When a magnesium–vacancy defect pair (MgGa–VP) in 3C-GaP (charge -3, spin 1/2, about Cs symmetry, nucleus: P with 4 Ga at 2.33 to 2.43 Å, 2.43 Å from the atom with the most spin, mean of 2 alike) is calculated with DFT-HSE06 (remark: the isotropic part lacks core polarization), the weakest principal phosphorus-31 hyperfine coupling is 56.3 MHz, the ³¹P A-tensor principal component of second-largest magnitude is 57.4 MHz and the largest-magnitude eigenvalue of A(³¹P) is 79.0 MHz.